Computed values

Compound; Case; Theory; Remark; Result
surface reaction BHF_ads → BF_ads + H_ads on single-crystal Ir(111); -; RPBE//rev-vdW-DF2; the saddle is mainly another motion than the bond's breaking; activation barrier relative to the adsorbed reactant 0.08 eV
surface decomposition of SiBr2I* to SiBrI* + Br* on the Si termination of TaSi2(10-12); -; r²SCAN+rVV10//rev-vdW-DF2; the same calculation in rev-vdW-DF2 missed its lab check; activation barrier relative to the adsorbed reactant 0.26 eV
BH2N(CH3)2* fragmentation step giving N(CH3)2* + BH2* on an Mo(110) slab; -; RPBE//rev-vdW-DF2; -; "activation barrier relative to the adsorbed reactant 1.18 eV; ETS − E(gas-phase reactant) -0.17 eV"
surface reaction CHCHCHCHCCHC_ads → CCHCHCHCCHC_ads + H_ads on single-crystal Rh(111); -; r²SCAN+rVV10//rev-vdW-DF2; "the same calculation in rev-vdW-DF2 missed its lab check; the slab's lower magnetic state isn't used"; activation barrier relative to the adsorbed reactant 0.35 eV
surface decomposition of CH2* to CH* + H* on the Al termination of RuAl(100); -; RPBE//rev-vdW-DF2; -; activation barrier relative to the adsorbed reactant 1.62 eV
reaction Ru(C2H5)Cp(CO)2* → RuCp(CO)2* + C2H5* on Ru(10-15); -; optB88-vdW//rev-vdW-DF2; the same calculation in rev-vdW-DF2 missed its lab check; "activation barrier relative to the adsorbed reactant 1.02 eV; ETS − E(gas-phase reactant) -2.31 eV"
reaction Cu(hfac)2* → Cu(hfac)* + hfac* on Cu(111); hfac: hexafluoroacetylacetonate; optB88-vdW//rev-vdW-DF2; "the same calculation in rev-vdW-DF2 missed its lab check; the top lies below the separated reactants or products"; "activation barrier relative to the adsorbed reactant 0.09 eV; ETS − E(gas-phase reactant) -1.94 eV"
the reaction SiH3F* → SiH3* + F* on Co/Si-terminated CoSi(100); -; r²SCAN+rVV10//rev-vdW-DF2; "the same calculation in rev-vdW-DF2 missed its lab check; the saddle has no imaginary mode on a rigid slab; it probably has a faster way to split; the slab's lower magnetic state isn't used"; "activation barrier relative to the adsorbed reactant 0.26 eV; ETS − E(gas-phase reactant) -1.11 eV"
splitting of surface-bound HI into adsorbed hydrogen and iodine atoms on Si-terminated NiSi2(111); -; rev-vdW-DF2; this method missed its lab check; "activation barrier relative to the adsorbed reactant 0.17 eV; ETS − E(gas-phase reactant) -0.11 eV"
conversion of the ring species cyclo[C(CCH2)CCHCHCH]* to cyclo[C(CCH)CCHCHCH]* with release of H* onto Al/Ni-terminated NiAl(110); -; optB88-vdW//rev-vdW-DF2; the same calculation in rev-vdW-DF2 missed its lab check; activation barrier relative to the adsorbed reactant 1.03 eV
the reaction SiI2OC(CH3)(CHC(CH3)(O))* → acac* + SiI2* on Si-terminated CoSi2(111); acac: acetylacetonate; optB88-vdW//rev-vdW-DF2; the same calculation in rev-vdW-DF2 missed its lab check; activation barrier relative to the adsorbed reactant 0.55 eV
TiH(NH)(ads) → Ti(NH)(ads) + H(ads) on TiN(100) with mixed N/Ti termination; -; optB88-vdW//rev-vdW-DF2; the same calculation in rev-vdW-DF2 missed its lab check; activation barrier relative to the adsorbed reactant 1.52 eV
reaction Sc(cyclo[CCHCHCHCH])* → Sc* + cyclo[CCHCHCHCH]* on Al/Sc-terminated Al3Sc(111) precovered with 13.8 Al per nm²; slab cell with a surface area of 1.16 nm²; r²SCAN+rVV10//rev-vdW-DF2; "the same calculation in rev-vdW-DF2 missed its lab check on clean surfaces' barriers; the surface itself rearranges; DFT didn't follow the whole path"; activation barrier relative to the adsorbed reactant 2.50 eV
reaction Cu(iPr-amd)* → Cu* + iPr-amd* on Al-terminated θ-CuAl2(001) precovered with 3.8 CH3 per nm²; 1.83 nm² cell, iPr-amd: N,N'-diisopropylacetamidinate; rev-vdW-DF2; "this method missed its lab check on clean surfaces' barriers; the surface itself rearranges; the layer rearranges into a lower form than its reference; the search may have missed a lower arrangement of the layer"; "activation barrier relative to the adsorbed reactant 0.78 eV; ETS − E(gas-phase reactant) -3.74 eV; transition-state destabilization relative to the clean surface, both energies referenced to the gas (positive = less stable) -0.04 eV"
the reaction Ta(CH3O)(NH)* → Ta(CH3O)N* + H* on N-terminated ε-TaN(10-11); -; rev-vdW-DF2; this method missed its lab check; activation barrier relative to the adsorbed reactant 0.72 eV
dissociation of adsorbed CH3NCH2 into CH2NCH2* and H* on Si-terminated t-MoSi2(112) (tetragonal); -; rev-vdW-DF2; this method missed its lab check; "activation barrier relative to the adsorbed reactant 0.70 eV; ETS − E(gas-phase reactant) -0.94 eV"